Computed values

At the PET-OMat corrected by r2SCAN+U, by classical dynamics level, neodymium aluminate (R3̄c, No. 167) (element: O, temperature: 1200, vacancies: 1) shows a log10 of the O tracer diffusion coefficient (or its upper bound) at 1200 K with 1% O vacancies, from MD with a DFT-corrected potential of -7.23 cm²/s, a log σ_ion (or upper bound) for O from DFT-corrected MLIP MD at T = 1200 K and 1% O-site vacancy concentration of -1.65 S/cm and an Ea for O diffusion (1% O-site vacancies, DFT-corrected MLIP-MD) of 0.73 eV.